compound & system & functional & Cu-O bond length (central atom to ligand) [angstrom] & Cu-P bond length (central atom to ligand) [angstrom] & IAO charge on the central Cu [e] & QTAIM charge on the central Cu [e] \\
\hline
gaseous Cu(hfac)(PH3) & hfac: hexafluoroacetylacetonato & PBE0-D3(BJ) & 1.964 & 2.119 & 0.66 & 0.59 \\